Relaxed structures from a DFT study of C on Ga's site at the Ga core of the Frank partial of vacancy type in GaAs (F-43m)

They can include metastable forms and reference structures, such as a clean host or a free molecule. Learned potentials proposed many of the starting structures, and made any amorphous part.

The defect in the dipole's cell (As308CGa307, charge +1), relaxed in r2SCAN:
616
Lattice="21.3215 -21.2769 -1.8854 20.0624 21.2769 1.9412 0 0 16.0337" pbc="T T T"
Ga 26.325 -1.177 -0.058
As 23.967 -11.876 0.049
Ga 26.286 -11.042 0.028
As 26.289 -8.582 0.033
Ga 21.698 -7.755 0.05
Ga 28.533 -7.609 0.011
As 33.066 -7.453 0.033
Ga 7.866 -6.646 0.042
As 28.507 -5.197 0.025
Ga 24.004 -4.555 0.039
As 7.917 -4.175 0.031
Ga 30.556 -3.88 0.03
As 35.275 -3.734 0.05
Ga 10.281 -3.619 -0.032
Ga 3.353 -2.961 0.03
As 24.099 -2.116 0.044
Ga 29.536 -1.701 0.048
As 3.495 -0.475 0.042
As 37.697 -0.357 0.047
As 19.104 -18.346 0.09
Ga 21.492 -17.583 0.093
As 21.581 -15.119 0.072
Ga 23.939 -14.34 0.059
Ga 16.946 -14.101 0.076
As 17 -11.635 0.069
Ga 19.345 -10.949 0.063
Ga 12.433 -10.401 0.078
As 19.378 -8.497 0.061
As 12.45 -7.946 0.089
Ga 14.819 -7.386 0.059
Ga 35.271 -6.262 0.052
As 21.706 -5.306 0.052
As 14.856 -4.954 0.06
Ga 17.202 -4.322 0.065
Ga 37.635 -2.853 0.055
As 17.265 -1.902 0.086
Ga 19.579 -1.167 0.066
Ga 12.711 -0.595 0.094
Ga 14.976 2.119 0.215
As 12.621 1.738 0.866
Ga 9.469 7.574 1.785
As 7.359 6.185 1.938
As 14.092 7.658 1.923
As 9.528 10.035 1.876
As 16.306 11.026 1.95
Ga 11.683 11.335 1.913
Ga 27.457 -14.29 2.034
As 27.471 -11.786 2.04
Ga 29.681 -10.617 2.016
As 29.755 -8.151 2.034
Ga 25.148 -7.767 2.038
Ga 31.889 -6.782 2.041
As 25.146 -5.312 2.04
Ga 27.384 -4.338 2
As 31.884 -4.27 2.039
As 4.506 -3.841 2.031
Ga 6.896 -3.17 2.033
Ga 34.051 -2.933 2.046
As 27.685 -1.881 1.981
As 7.174 -0.655 2.023
As 34.046 -0.303 2.036
Ga 4.812 0.314 2.021
Ga 38.944 0.451 2.05
Ga 31.854 1.004 2.026
Ga 25.25 1.972 1.952
Ga 18.575 2.094 2.039
As 4.97 2.816 2.01
As 32.158 3.479 2.023
Ga 7.378 3.606 2.018
Ga 34.545 4.033 2.023
As 25.304 4.365 2.034
As 18.541 4.522 2.04
Ga 27.648 4.938 2.039
Ga 20.819 5.31 2.038
As 34.649 6.519 2.012
As 27.727 7.364 2.009
As 20.847 7.742 1.99
Ga 30.107 7.866 2.01
Ga 23.172 8.438 1.975
Ga 16.336 8.585 1.962
As 30.126 10.321 1.999
As 23.196 10.89 1.969
Ga 25.528 11.593 1.984
Ga 18.611 11.865 1.963
As 25.564 14.042 1.975
As 18.636 14.32 1.954
Ga 20.978 15.097 1.965
As 21.044 17.557 1.958
As 22.679 -18.411 2.102
Ga 17.939 -17.491 2.093
As 25.116 -15.149 2.066
As 18.061 -15.012 2.079
Ga 20.423 -14.278 2.077
As 20.478 -11.813 2.067
As 13.548 -11.334 2.071
Ga 22.813 -11.045 2.055
Ga 15.901 -10.715 2.074
As 22.839 -8.584 2.052
As 15.924 -8.265 2.074
As 8.963 -7.565 2.054
Ga 18.27 -7.623 2.068
Ga 11.313 -6.96 2.064
As 18.296 -5.186 2.071
As 11.33 -4.476 2.069
Ga 20.608 -4.457 2.062
Ga 13.74 -4.111 2.066
As 20.691 -2.02 2.064
As 13.72 -1.716 2.075
Ga 22.994 -1.258 2.053
Ga 16.097 -1.071 2.078
As 22.976 1.17 2.057
As 16.298 1.319 2.078
Ga 13.995 5.265 2.126
As 11.571 4.75 2.535
As 12.768 1.5 3.383
As 10.847 6.889 3.661
Ga 12.896 8.282 3.907
As 12.888 10.715 3.926
As 15.145 14.249 3.945
As 17.499 17.596 3.949
As 19.964 20.871 3.948
Ga 26.272 -11.038 4.044
As 26.278 -8.575 4.045
As 12.451 -7.934 4.045
Ga 28.499 -7.555 4.019
As 33.067 -7.46 4.047
As 28.47 -5.147 4.019
Ga 24.008 -4.55 4.049
Ga 30.536 -3.866 4.028
Ga 3.354 -2.966 4.029
Ga 29.532 -1.674 4.006
Ga 26.361 -1.213 4.046
As 3.5 -0.481 4
Ga 1.159 0.392 3.995
As 30.529 0.516 4.043
Ga 35.35 0.519 4.033
As 26.395 1.166 3.986
Ga 15.068 2.113 4.017
As 8.562 2.613 4.045
As 35.616 3.049 4.032
Ga 3.749 3.649 3.995
As 21.915 4.454 4.041
Ga 31.128 4.485 4.039
Ga 17.433 5.346 4.044
As 31.214 6.94 4.019
Ga 33.579 7.484 4.02
As 24.277 7.62 4
As 17.442 7.778 3.984
Ga 26.614 8.283 3.99
Ga 19.736 8.588 3.997
As 26.645 10.712 3.986
As 19.75 11.033 3.973
Ga 29.02 11.253 4
Ga 15.129 11.771 3.953
Ga 22.081 11.779 3.974
As 22.124 14.238 3.968
Ga 24.475 14.962 3.981
Ga 17.464 15.127 3.957
Ga 19.871 18.392 3.958
As 19.106 -18.346 4.102
Ga 21.494 -17.585 4.106
As 21.579 -15.121 4.084
Ga 23.935 -14.342 4.074
Ga 16.947 -14.106 4.082
As 23.959 -11.876 4.062
As 17.001 -11.641 4.075
Ga 19.347 -10.951 4.072
Ga 12.44 -10.388 4.06
As 19.379 -8.501 4.07
Ga 21.701 -7.759 4.06
Ga 14.815 -7.369 4.085
Ga 7.861 -6.636 4.059
Ga 35.271 -6.263 4.058
As 21.71 -5.312 4.062
As 14.841 -4.932 4.094
Ga 17.191 -4.325 4.077
As 7.905 -4.163 4.063
As 35.272 -3.734 4.051
Ga 37.633 -2.852 4.063
As 24.107 -2.114 4.054
As 17.252 -1.905 4.067
Ga 19.563 -1.168 4.058
Ga 12.718 -0.784 4.135
As 37.699 -0.355 4.051
Ga 8.249 0.111 4.148
As 19.57 1.263 4.093
Ga 21.861 2.024 4.066
As 28.739 4.122 4.052
As 15.175 4.506 4.084
Ga 24.215 5.196 4.053
Ga 10.273 -3.639 4.176
Ga 11.041 3.092 4.249
As 10.36 -1.22 4.817
Ga 28.596 1.829 4.797
Ga 9.554 7.334 5.787
As 9.591 9.888 5.836
As 7.346 6.148 5.9
As 13.996 7.523 5.938
Ga 11.681 11.317 5.927
Ga 27.492 -14.309 6.047
As 27.485 -11.798 6.036
Ga 29.705 -10.646 5.957
As 29.752 -8.157 6.004
Ga 31.875 -6.764 6.038
Ga 27.397 -4.359 6.046
As 31.862 -4.244 6.046
As 4.47 -3.855 6.043
As 27.74 -1.927 6.046
As 34.121 -0.333 6.049
Ga 4.665 0.335 6.03
Ga 31.937 0.882 6.04
Ga 25.241 1.928 6.04
As 4.954 2.819 5.999
As 32.156 3.418 6.03
Ga 7.379 3.599 6.016
Ga 34.531 4.026 6.034
As 25.352 4.35 6.029
Ga 27.679 5.077 6.025
Ga 20.804 5.298 6.042
As 34.651 6.513 6.026
As 27.715 7.469 6.012
As 20.859 7.737 5.998
Ga 30.112 7.891 6.015
Ga 16.252 8.513 5.98
Ga 23.169 8.482 6.003
As 30.136 10.341 6.007
As 23.193 10.919 5.989
As 16.284 10.977 5.962
Ga 25.535 11.587 5.996
Ga 18.593 11.842 5.975
As 25.565 14.038 5.99
As 18.627 14.303 5.963
Ga 20.974 15.081 5.972
As 21.044 17.547 5.962
As 22.691 -18.409 6.114
Ga 17.936 -17.491 6.102
As 25.135 -15.148 6.075
As 18.058 -15.011 6.09
Ga 20.419 -14.278 6.086
As 20.475 -11.814 6.078
As 13.537 -11.314 6.078
Ga 22.809 -11.044 6.067
Ga 15.899 -10.729 6.079
As 22.837 -8.585 6.065
As 15.925 -8.285 6.077
Ga 25.144 -7.762 6.052
As 8.975 -7.573 6.061
Ga 18.268 -7.629 6.075
Ga 11.36 -7.091 6.077
As 25.147 -5.309 6.054
As 18.291 -5.193 6.077
As 11.413 -4.663 6.084
Ga 20.603 -4.462 6.066
Ga 13.748 -4.011 6.101
Ga 6.838 -3.17 6.065
Ga 34.059 -2.947 6.054
As 20.665 -2.027 6.068
As 13.862 -1.567 6.144
Ga 22.974 -1.262 6.056
Ga 16.21 -1.034 6.088
As 6.926 -0.639 6.084
Ga 38.952 0.45 6.059
As 22.966 1.166 6.051
As 16.066 1.368 6.133
Ga 18.391 2.111 6.08
As 18.509 4.536 6.07
Ga 13.905 5.074 6.074
As 12.116 3.433 6.387
As 10.389 -1.186 7.345
Ga 28.596 1.83 7.277
As 10.703 6.865 7.841
Ga 12.83 8.202 7.934
As 12.873 10.665 7.934
Ga 26.285 -11.038 8.045
Ga 28.523 -7.587 8.032
As 33.062 -7.446 8.043
As 7.918 -4.175 8.05
Ga 10.282 -3.618 7.986
Ga 3.353 -2.961 8.047
Ga 26.358 -1.209 8.039
Ga 8.335 0.206 7.964
Ga 1.157 0.395 8.035
As 30.527 0.515 8.034
Ga 21.864 2.021 8.039
As 8.588 2.822 8.045
As 35.616 3.045 8.039
Ga 3.77 3.651 8.004
As 28.738 4.127 8.004
As 21.922 4.451 8.036
Ga 31.128 4.485 8.017
Ga 24.22 5.195 8.006
As 31.213 6.941 8.017
Ga 33.574 7.498 8.024
As 24.274 7.619 8.013
As 17.451 7.778 7.983
Ga 26.611 8.279 8.031
Ga 19.743 8.586 7.992
As 26.641 10.708 8.013
As 19.751 11.03 7.982
Ga 29.013 11.249 8.01
Ga 15.11 11.756 7.956
Ga 22.08 11.775 7.999
As 15.14 14.243 7.951
As 22.115 14.232 7.985
Ga 24.462 14.952 7.99
Ga 17.462 15.125 7.963
As 17.501 17.597 7.955
Ga 19.877 18.395 7.964
As 19.988 20.874 7.956
As 19.104 -18.345 8.108
Ga 21.492 -17.582 8.11
As 21.581 -15.118 8.089
Ga 23.939 -14.338 8.076
Ga 16.945 -14.102 8.095
As 23.967 -11.874 8.067
As 16.999 -11.637 8.088
Ga 19.345 -10.951 8.082
Ga 12.43 -10.404 8.094
As 26.286 -8.578 8.05
As 19.377 -8.5 8.08
As 12.446 -7.95 8.107
Ga 21.698 -7.758 8.07
Ga 14.814 -7.391 8.076
Ga 7.866 -6.645 8.062
Ga 35.269 -6.261 8.066
As 21.706 -5.311 8.069
As 28.483 -5.17 8.058
As 14.849 -4.959 8.079
Ga 24.004 -4.548 8.058
Ga 17.193 -4.329 8.084
Ga 30.537 -3.869 8.066
As 35.272 -3.733 8.065
Ga 37.634 -2.853 8.071
As 24.105 -2.113 8.055
As 17.251 -1.91 8.107
Ga 29.533 -1.676 8.062
Ga 19.563 -1.175 8.083
Ga 12.713 -0.594 8.115
As 3.494 -0.475 8.059
As 37.7 -0.356 8.067
Ga 35.35 0.516 8.065
As 26.395 1.169 8.095
As 19.575 1.256 8.053
As 15.118 4.521 8.12
Ga 17.39 5.349 8.081
Ga 14.987 2.118 8.246
Ga 10.731 4.358 8.158
As 12.63 1.736 8.897
Ga 9.469 7.576 9.798
As 14.093 7.656 9.939
As 9.528 10.038 9.887
Ga 11.682 11.34 9.925
Ga 27.458 -14.29 10.05
Ga 29.682 -10.617 10.028
As 29.755 -8.151 10.044
As 4.506 -3.84 10.05
As 7.173 -0.655 10.04
Ga 4.812 0.315 10.037
As 22.974 1.168 10.048
As 4.97 2.817 10.026
As 32.158 3.478 10.036
Ga 7.377 3.607 10.034
Ga 34.545 4.032 10.04
As 25.303 4.364 10.03
Ga 27.646 4.937 10.018
Ga 20.819 5.31 10.031
As 7.359 6.186 9.953
As 34.649 6.518 10.03
As 27.726 7.363 10.017
As 20.847 7.742 10.012
Ga 30.106 7.864 10.021
Ga 23.171 8.439 10.034
Ga 16.337 8.585 9.978
As 30.124 10.319 10.015
As 23.196 10.891 10.011
As 16.306 11.026 9.966
Ga 25.528 11.594 10.01
Ga 18.612 11.865 9.981
As 25.564 14.042 9.998
As 18.636 14.32 9.972
Ga 20.978 15.097 9.984
As 21.044 17.558 9.976
As 22.679 -18.41 10.119
Ga 17.937 -17.492 10.112
As 25.117 -15.149 10.083
As 18.061 -15.013 10.098
Ga 20.423 -14.279 10.095
As 20.478 -11.814 10.085
As 27.472 -11.786 10.055
As 13.542 -11.341 10.088
Ga 22.813 -11.045 10.074
Ga 15.896 -10.719 10.092
As 22.839 -8.585 10.072
As 15.92 -8.269 10.092
Ga 25.148 -7.767 10.058
As 8.958 -7.577 10.073
Ga 18.267 -7.625 10.085
Ga 11.307 -6.969 10.082
Ga 31.889 -6.782 10.055
As 25.146 -5.312 10.061
As 18.293 -5.188 10.089
As 11.328 -4.483 10.088
Ga 20.606 -4.459 10.075
Ga 27.383 -4.337 10.07
As 31.884 -4.269 10.058
Ga 13.737 -4.115 10.086
Ga 6.895 -3.17 10.051
Ga 34.051 -2.933 10.064
As 20.689 -2.022 10.077
As 27.685 -1.88 10.097
As 13.719 -1.719 10.096
Ga 22.992 -1.259 10.06
Ga 16.096 -1.073 10.103
As 34.046 -0.303 10.062
Ga 38.944 0.452 10.07
Ga 31.854 1.003 10.051
As 16.298 1.317 10.126
Ga 25.248 1.971 10.13
Ga 18.575 2.092 10.104
As 18.542 4.521 10.064
Ga 13.995 5.263 10.144
As 11.571 4.749 10.552
As 12.763 1.5 11.412
As 10.846 6.889 11.675
Ga 12.895 8.283 11.92
As 12.887 10.717 11.937
Ga 28.509 -7.577 12.04
Ga 3.353 -2.964 12.045
Ga 29.534 -1.699 12.019
As 3.5 -0.479 12.017
Ga 1.159 0.393 12.013
Ga 15.06 2.113 12.049
As 35.614 3.046 12.05
Ga 3.749 3.649 12.012
As 28.74 4.108 12.028
As 21.902 4.46 12.05
As 31.204 6.931 12.033
As 24.289 7.549 12.05
Ga 33.572 7.478 12.038
As 17.438 7.781 12.003
Ga 26.61 8.253 12.008
Ga 19.732 8.587 12.015
As 26.639 10.688 12.008
As 19.749 11.033 11.992
Ga 29.012 11.238 12.018
Ga 15.128 11.773 11.968
Ga 22.078 11.785 12.001
As 22.122 14.242 11.99
As 15.144 14.251 11.959
Ga 24.474 14.963 12.001
Ga 17.464 15.128 11.973
As 17.498 17.597 11.965
Ga 19.869 18.395 11.974
As 19.963 20.872 11.966
As 19.105 -18.347 12.119
Ga 21.494 -17.586 12.123
As 21.58 -15.122 12.101
Ga 23.936 -14.344 12.091
Ga 16.943 -14.108 12.1
As 23.96 -11.878 12.08
As 16.999 -11.642 12.092
Ga 19.345 -10.951 12.09
Ga 26.274 -11.042 12.061
Ga 12.419 -10.413 12.077
As 26.281 -8.58 12.063
As 19.379 -8.5 12.087
As 12.44 -7.954 12.063
Ga 21.7 -7.757 12.079
As 33.071 -7.466 12.058
Ga 14.807 -7.378 12.102
Ga 7.858 -6.642 12.076
Ga 35.272 -6.263 12.074
As 21.709 -5.309 12.078
As 28.495 -5.175 12.052
As 14.842 -4.938 12.112
Ga 24.008 -4.558 12.068
Ga 17.194 -4.324 12.095
As 7.902 -4.168 12.08
Ga 30.554 -3.877 12.063
As 35.275 -3.735 12.066
Ga 37.634 -2.852 12.08
As 24.1 -2.119 12.066
As 17.263 -1.903 12.088
Ga 19.577 -1.164 12.076
Ga 26.327 -1.181 12.142
As 37.696 -0.355 12.072
As 30.476 0.514 12.053
Ga 35.344 0.516 12.057
As 19.644 1.264 12.144
Ga 21.953 2.039 12.082
As 8.559 2.613 12.061
As 15.174 4.507 12.105
Ga 31.131 4.478 12.05
Ga 24.224 5.099 12.073
Ga 17.432 5.35 12.063
Ga 10.271 -3.644 12.194
Ga 12.715 -0.787 12.154
Ga 8.249 0.11 12.164
As 26.211 1.255 12.349
Ga 11.035 3.094 12.268
As 10.358 -1.224 12.832
Ga 28.569 1.854 12.832
Ga 9.555 7.332 13.801
As 9.593 9.884 13.847
As 7.347 6.147 13.916
Ga 11.682 11.313 13.941
Ga 29.711 -10.661 13.974
As 29.766 -8.179 14.021
Ga 4.666 0.335 14.047
As 4.953 2.818 14.015
As 32.146 3.413 14.047
Ga 7.378 3.598 14.033
As 25.327 4.014 14.049
Ga 27.659 4.946 14.043
As 34.646 6.508 14.043
As 27.663 7.366 14.029
As 13.991 7.527 13.954
As 20.857 7.735 14.015
Ga 30.072 7.835 14.032
Ga 16.246 8.518 13.996
Ga 23.174 8.461 14.02
As 30.108 10.297 14.024
As 23.193 10.903 14.006
As 16.28 10.98 13.978
Ga 25.533 11.576 14.013
Ga 18.589 11.842 13.991
As 25.563 14.029 14.007
As 18.625 14.304 13.98
Ga 20.97 15.088 13.989
As 21.042 17.552 13.979
As 22.691 -18.41 14.131
Ga 17.935 -17.492 14.118
As 25.135 -15.15 14.092
As 18.058 -15.012 14.106
Ga 20.419 -14.279 14.103
Ga 27.492 -14.312 14.064
As 20.475 -11.815 14.094
As 27.487 -11.803 14.053
As 13.536 -11.315 14.094
Ga 22.81 -11.046 14.084
Ga 15.9 -10.724 14.095
As 22.837 -8.586 14.081
As 15.932 -8.276 14.093
Ga 25.146 -7.769 14.068
As 8.971 -7.584 14.077
Ga 18.278 -7.611 14.091
Ga 11.356 -7.097 14.093
Ga 31.888 -6.784 14.055
As 25.148 -5.316 14.071
As 18.315 -5.168 14.094
As 11.413 -4.668 14.1
Ga 20.634 -4.422 14.082
Ga 27.404 -4.388 14.063
As 31.888 -4.27 14.063
Ga 13.748 -4.013 14.118
As 4.469 -3.855 14.058
Ga 6.837 -3.171 14.081
Ga 34.066 -2.948 14.071
As 20.72 -1.965 14.085
As 27.751 -1.959 14.062
Ga 23.055 -1.208 14.071
Ga 16.214 -1.034 14.105
As 6.926 -0.64 14.1
As 34.093 -0.331 14.066
Ga 38.953 0.449 14.076
Ga 31.891 0.882 14.057
As 23.263 1.281 14.065
C 25.21 1.926 14.057
Ga 18.413 2.109 14.097
Ga 34.525 4.02 14.052
As 18.508 4.535 14.087
Ga 13.9 5.079 14.09
Ga 20.801 5.299 14.059
As 13.865 -1.568 14.16
As 16.082 1.369 14.152
As 12.112 3.436 14.404
Ga 28.57 1.857 15.275
As 10.388 -1.188 15.36
As 26.213 1.259 15.765
As 10.702 6.868 15.859
Ga 8.335 0.205 15.98
As 19.649 1.26 16.036
Ga 3.77 3.649 16.021
Ga 31.134 4.481 16.039
Ga 24.229 5.099 16.021
As 31.206 6.935 16.037
As 24.288 7.547 15.997
Ga 33.57 7.496 16.039
As 17.446 7.781 15.997
Ga 12.828 8.204 15.952
Ga 26.609 8.25 16.047
Ga 19.738 8.584 16.008
As 12.871 10.666 15.952
As 26.636 10.684 16.025
As 19.749 11.029 15.996
Ga 29.007 11.235 16.026
Ga 15.108 11.757 15.974
Ga 22.076 11.78 16.005
As 15.139 14.243 15.968
As 22.113 14.235 15.996
Ga 24.46 14.952 16.003
Ga 17.461 15.126 15.98
As 17.501 17.597 15.972
Ga 19.877 18.397 15.981
As 19.989 20.875 15.973
Ga 1.158 0.393 16.052
As 30.474 0.514 16.058
Ga 35.345 0.514 16.075
Ga 21.958 2.037 16.055
As 8.587 2.822 16.062
As 35.614 3.043 16.055
As 28.741 4.116 16.061
As 15.115 4.523 16.133
As 21.91 4.458 16.062
Ga 17.388 5.353 16.096
Ga 10.728 4.361 16.176
